First-principles data

Task: estimate the SOGGA result for trigonal Cu2AuSn2 (P3m1, no. 156).
Answer: formation energy -0.05 eV/atom